transition-state theory on rev-vdW-DF2//r2SCAN+rVV10 gives the etch step (*O)SiF3 + HF(g) → *OH + SiF4(g) (HF breaking the last Si-O back bond; once the site has reacted with 2 HF) on a-SiO2 with 4.1 F atoms/nm² (four-coordinate Si site, Si-F = 1.56/1.57/1.57 Å and Si-O = 1.60 Å in the initial state, 1.60 Å bond dissociates, 1.45 nm² periodic cell) (remark: r2SCAN+rVV10 missed its lab check on barriers; one patch of a glass that a learned potential made; one site of one small amorphous model; the surface is metastable, as it has a lower form) a base-10 logarithm of the reaction rate in s⁻¹ per unoccupied site, starting from the gaseous reactant at 1 Torr and 25 °C of -9.1, a base-10 logarithm of the reaction rate in s⁻¹ per unoccupied site, starting from the gaseous reactant at 1 Torr and 250 °C of -4.4, a base-10 logarithm of the reaction rate in s⁻¹ per unoccupied site, starting from the gaseous reactant at 1 Torr and 600 °C of -1.7, a log₁₀ of the surface reaction rate constant k (s⁻¹) from the adsorbed state at 25 °C of -5.1, a log₁₀ of the surface reaction rate constant k (s⁻¹) from the adsorbed state at 250 °C of 2.0 and a log₁₀ of the surface reaction rate constant k (s⁻¹) from the adsorbed state at 600 °C of 5.7.